First-principles data

[PBEsol] Ru_6 on θ-TaN(0001) terminated by 1 ML NH at the next N sites, lowest-energy 3D or upright configuration (remark: an idealized termination): shortest Ru-Ru distance within the cluster = 2.22 Å, shortest distance to a surface N atom = 2.14 Å, net Bader charge on the cluster = 0.65 e, net Hirshfeld spin moment on the cluster = 0.6 μB, adhesion energy against the free cluster frozen in this shape (positive if bound) = 3.79 eV
[transition-state theory on PBE0-D3(BJ) on r2SCAN+rVV10 geometries] sp²-bonded amorphous BN, one Ar atom (remark: not checked against measurements; the glass is a bond-switching model; uncertain by an order of magnitude or more; a real film may be far more permeable; in some cells counted from a lower form of the glass, or one of the path's saddles is unconfirmed, so the barrier may be too low): log10 of the permeability in mol/(m s Pa) (dilute gas, 25 °C, median over 5 cells) = -69.8, log10 of the permeability in mol/(m s Pa) (dilute gas, 200 °C, median over 5 cells) = -49.2, log10 of the permeability in mol/(m s Pa) (dilute gas, 400 °C, median over 5 cells) = -38.7
[HSE06 on r2SCAN geometries] amorphous InGaZnO4 of low density (5.24 g/cm³), O atom (bonded to 2 In and 2 Zn; 3.38 Å from the defect) at interstitial H (charge -1; as H on metal; nearest metals Zn at 1.7 Å, Zn at 1.8 Å, Ga at 3.3 Å, In at 3.5 Å and In at 3.6 Å) (remark: such values missed their lab check; a learned potential made the glass; usually not the lowest form at this charge; includes a lasting rearrangement of the glass): quadrupole coupling C_Q of ¹⁷O = 4.42 MHz
[r2SCAN on HSE06 geometries] alpha-quartz SiO2 (P3_221, trigonal), Si_i defect, charge +1, spin 1/2, about C1 symmetry, nucleus: Si with 3 O at 1.59 to 1.62 Å and 1 Si at 2.30 Å, 2.3 Å from the atom with the most spin (remark: the state is in doubt; the isotropic part lacks core polarization): isotropic ²⁹Si hyperfine coupling a = -270 MHz, axial ²⁹Si hyperfine coupling b (A∥ = a + 2b) = -16.3 MHz
[r2SCAN+rVV10//rev-vdW-DF2] cleavage of Pt(CH2)(CH3)(CO)2* into Pt(CH3)(CO)2* and CH2* on PtSi(011) terminated by Si (axis convention b < a < c) (remark: the same calculation in rev-vdW-DF2 missed its lab check): activation barrier from the adsorbed reactant = 0.69 eV
[scalar-relativistic r2SCAN] single gas-phase pair of neutral Cr and Ta atoms, lowest state identified, spin-unrestricted SCF: net number of unpaired spins (0.3 Å apart) = 3, net number of unpaired spins (0.35 Å apart) = 3, net number of unpaired spins (0.4 Å apart) = 3, net number of unpaired spins (0.45 Å apart) = 1, net number of unpaired spins (0.5 Å apart) = 1, net number of unpaired spins (0.6 Å apart) = 1
[r2SCAN-D4//ωB97X-D3(BJ)] gaseous GaMe2, name: dimethylgallium (remark: not checked against measurements): vertical ionization energy = 7.10 eV, adiabatic ionization energy = 6.00 eV, vertical electron affinity = 0.48 eV, adiabatic electron affinity = 0.88 eV, anion vertical detachment energy = 1.15 eV
[rev-vdW-DF2] MoH surface species on a Mo3Si(110) slab with silicon termination (remark: this method missed its lab check): formation energy (against Mo(s) and H2(g)) = 0.80 eV
[scalar-relativistic r2SCAN] single gas-phase pair of neutral K and Ca atoms, lowest electronic state found, relative to the separated-atom limit (remark: not checked against measurements): interaction energy (1.1 Å apart) = 67.52 eV, interaction energy (1.2 Å apart) = 48.27 eV, interaction energy (1.3 Å apart) = 34.77 eV, interaction energy (1.4 Å apart) = 25.22 eV, interaction energy (1.5 Å apart) = 18.36 eV, interaction energy (1.6 Å apart) = 13.45 eV
[rev-vdW-DF2//r2SCAN+rVV10] amorphous Si3N4 surface with 4.3 NH2 nm⁻² and 4.3 NH nm⁻², bis(cyclopentadienyl)dimethylhafnium adsorbed on a full inhibitor layer of acetic acid (bound by AcOH + NH2* → C2H3O2* + NH3; 4.3 per nm²), simulation cell cross-section 1.16 nm² (remark: not checked against measurements; one patch of a glass that a learned potential made; the slab has a lower form): molecular adsorption energy (negative if bound) = -0.75 eV
[rev-vdW-DF2] CH3CH* → CH3C* + H* on Al/Ir-terminated IrAl(110) (remark: this method missed its lab check): activation barrier from the adsorbed reactant = 0.56 eV
[ωB97M-V//ωB97X-D3(BJ)] gas-phase dissociation Ru(allyl)Cl(CO)⁻ → Ru(allyl)(CO) + Cl⁻ (remark: not checked against measurements): dissociation energy at 0 K = 2.02 eV
[transition-state theory on HSE06-D3(BJ)//r2SCAN+rVV10] OH-terminated amorphous HfO2 (6.7 OH nm⁻²), reaction [C2H5O]* + HfCl4 → Cl* + [C2H5O]HfCl3 at a full inhibitor layer of ethanol (bound by EtOH + OH* → C2H5O* + H2O; 5.9 per nm²), less one molecule per cell,, surface cell area 1.19 nm², p = 10 Pa (remark: not checked against measurements; from a constrained structure, not a true saddle; one patch of a glass that a learned potential made; the top may be a constrained point on the way into the layer; with estimated vibrations): Arrhenius activation energy of the reaction from the adsorbed state (250 °C) = 0.14 eV, log10 of the rate constant of the reaction from the adsorbed state in s⁻¹ (250 °C) = 10.7, log10 of the reaction probability per collision (250 °C) = 0.0
[rev-vdW-DF2] scission of chemisorbed SiHF2 into adsorbed SiF2 and adsorbed H on CsCl-type RuSi(110) with Ru/Si termination (remark: this method missed its lab check): activation barrier from the adsorbed reactant = 0.47 eV
[transition-state theory on r2SCAN+rVV10 (no better than guessing on published processes)] clean ruthenium (0001) versus OH-terminated amorphous SiO2 (4.1 OH/nm²), initial uptake of tricarbonyl(1,3-cyclohexadiene)ruthenium after the inhibitor (dimethylamino)trimethylsilane (100 Pa; a full layer wherever it stays), precursor partial pressure 10 Pa (remark: this method missed its lab check on sticking probabilities; first steps on ideal surfaces, not a film's selectivity; one patch of a glass that a learned potential made; the limits are for a further step that takes 1 s or no time; the slab has a lower form; this approach missed its lab check on selectivity; uptake on Ru(0001) is rough; uptake on SiO2 is rough): lower limit of log10 of the uptake rate on Ru(0001) over that on SiO2 (150 °C) = 23.7, lower limit of log10 of the uptake rate on Ru(0001) over that on SiO2 (250 °C) = 18.9, upper limit of log10 of the uptake rate on Ru(0001) over that on SiO2 (150 °C) = 53.6, upper limit of log10 of the uptake rate on Ru(0001) over that on SiO2 (250 °C) = 43.3
[B2GP-PLYP-D3(BJ)//ωB97X-D3(BJ)] gas-phase dissociative ionization e⁻ + IrMe → Ir + CH3⁺ + 2 e⁻ (remark: not checked against measurements): thermochemical threshold energy at 0 K = 12.63 eV